Computed values

We ran RPBE on the nickel boride NiB (P6$_3$/mmc, No. 194) ((0001) biaxial strain, ε = +2%) and found that its D(E) averaged from about 0.2 eV below to about 0.2 eV above E$_F$ is 0.576 states/eV per atom, its Fermi velocity averaged over the Fermi surface is 3.599 10⁵ m/s, its E(ε) − E(0) is 5.071 meV atom⁻¹ and its mean biaxial stress (tension positive) is 5.041 GPa.
We ran GGA-PBE on BaSb$_2$O$_6$ (P$\bar{3}$1m, No. 162) and found that its lowest zone-centre optic mode frequency (negative when imaginary) is 86.93 1/cm, its average ε$_∞$ is 3.463 and its mean long-wavelength refractive index is 1.861.
We ran GGA-PBE on Zn$_6$S$_4$SeTe (P3m1, No. 156) and found that its V/N is 22.2 Å3/atom.
We ran GGA-PBEsol on BiSbTe$_3$ (R3m, No. 160) (at a pressure of 4 GPa) (remark: doubtful: the k-mesh, or the interpolation on it, may be too coarse) and found that its D(E) averaged from about 0.2 eV below to about 0.2 eV above E$_F$ is 0.391 states/eV per atom.
We ran rSCAN on ScGa2AlO6 (P4/mmm) and found that its D(E) averaged from about 0.2 eV below to about 0.2 eV above E$_F$ is 0.538 states/eV per atom.
We ran r²SCAN on a sheet of ordered Sb$_2$S$_{1.5}$Se$_{1.5}$ and found that its calculated electronic band gap is 1.26 eV.
We ran PET-OMat-S (machine-learned potential) on Cd6SSe2Te3 (P3m1) (remark: without LO-TO splitting) and found that its highest Γ-point phonon frequency is 254 1/cm.
When the cadmium zirconium tin oxide Cd$_2$ZrSnO$_6$ (P4/mmm, No. 123) is calculated with GGA-PBEsol (remark: doubtful), the D(E) averaged from about 0.2 eV below to about 0.2 eV above E$_F$ is 0.062 states/eV per atom.